Simulation summary

compound; space group; system; functional; remark; result
Cs2Rb2KCuSb2; R-3m; +2% biaxial strain in the (10-10) plane; HSE06; -; "theoretical smallest direct gap 1.317 eV; energy relative to the unstrained cell 2.623 meV/atom; mean in-plane stress, positive in tension 0.495 GPa"
NbTe3; P2_1/m; -; r²SCAN+D3(BJ); -; formation energy -0.38 eV/atom
Fe5Si; P-3m1; -1% biaxial strain in the (0001) plane; v2-sregTM; -; net magnetic moment 1.59 μB/atom
VPtSe3Te; Cm; +2% biaxial strain in the (100) plane; HSE06+D3(BJ); -; largest spin moment on one atom 1.406 μB
SnPSe; Pnna; -2% biaxial strain in the (001) plane; rev-vdW-DF2; -; volume 26.9 Å³/atom
C3H3N7S3; P-1; -; PBEsol+D3; doubtful; mean electron effective mass 1.63 m_e
In3Al2N3As2; Cm; -; PBEsol; -; density of states within about 0.2 eV of the Fermi level 0.082 states/eV per atom
Ti3Ag2Al; P4/mmm; -; vdW-DF-cx; -; density of states within about 0.2 eV of the Fermi level 1.154 states/eV per atom